Computed values

HfZrO$_4$ in Pc, $\mathrm{Mg_{Hf}}$–$\mathrm{V_{O}}$ pair, polar orthorhombic phase, Hf and Zr in alternate (001) planes, charge -1, spin 1/2, on the O site with 2 Hf and 1 Zr at a mean 2.11 Å, about C1 symmetry, nucleus: Zr with 7 O at 2.04 to 2.28 Å, 3.54 Å from the atom with the most spin by DD-PBE0 on HSE06 geometries -> quadrupole coupling eQVzz/h of ⁹¹Zr 22.7 MHz, net spin on the atom (in its Voronoi cell) 0.008 electrons
monoclinic ZrO$_2$ in P2$_1$/c, $\mathrm{Ru_{Zr}}$, charge +1, spin 3/2, about C1 symmetry, nucleus: Zr with 7 O at 2.04 to 2.25 Å, 3.2 Å from the atom with the most spin by DD-PBE0 on HSE06 geometries (remark: not checked against measurements; the sign means little, as η is near 1) -> quadrupole coupling eQVzz/h of ⁹¹Zr -19.3 MHz